Computed values

MACE-MPA-0 (machine-learned potential) predicts that the (11-20) surface of CsRbI2 [R-3m] (5.4 Å film) has a surface energy per unit area of 0.2 J/m².